With r2SCAN+D3(BJ), we obtain for InGaP2 [Cmmm] (at 6 GPa) a min. optical phonon freq. at Γ (imag. as negative) of -36.04 cm^-1, an average electronic part of the relative permittivity of 8.637 and an isotropically averaged refractive index n(λ → ∞) of 2.939.

Calculations on AuGa2InAs4 [Pmm2] with r2SCAN yield a min. optical phonon freq. at Γ (imag. as negative) of 40.41 cm^-1.

With SevenNet-0 (machine-learned potential), we obtain for ordered Cd0.6Hg0.4Se0.2Te0.8 [R3m] a min. optical phonon freq. at Γ (imag. as negative) of 16.09 cm^-1.

With PBEsol, we obtain for CrTi2 [Cmcm] a min. optical phonon freq. at Γ (imag. as negative) of 113.5 cm^-1.

Calculations on α-IrV [Cmmm] ([100] axis strained by -1.5%, remaining dimensions unchanged) with HSEsol yield a min. optical phonon freq. at Γ (imag. as negative) of 135.3 cm^-1.

With HSE06, we obtain for PbMgGeO4 [Pmc2_1] a min. optical phonon freq. at Γ (imag. as negative) of 66.73 cm^-1.

With PBEsol, we obtain for PdPtLa2 [Fm-3m] a min. optical phonon freq. at Γ (imag. as negative) of 43.71 cm^-1.

Calculations on InCu2 [Cmcm] with PBEsol yield a min. optical phonon freq. at Γ (imag. as negative) of 84.14 cm^-1.

With Stillinger-Weber (force field), we obtain for ordered Hg0.25Cd0.75S0.25Te0.75 [Amm2] a min. optical phonon freq. at Γ (imag. as negative) of 52.45 cm^-1.

With Stillinger-Weber (force field), we obtain for Cd2ZnTe3 [P3m1] (+0.5% biaxial strain in the (0001) plane) a min. optical phonon freq. at Γ (imag. as negative) of 42.97 cm^-1.

Calculations on CoMn2Ge [F-43m] (uniaxial [001] strain of -0.75%) with r2SCAN yield a min. optical phonon freq. at Γ (imag. as negative) of 154.1 cm^-1.

Calculations on ordered CdS0.2Se0.6Te0.2 [R3m] ([11-20] axis strained by +2.4%, remaining dimensions unchanged) with PET-MAD-S 1.6 (machine-learned potential) yield a min. optical phonon freq. at Γ (imag. as negative) of 21.93 cm^-1.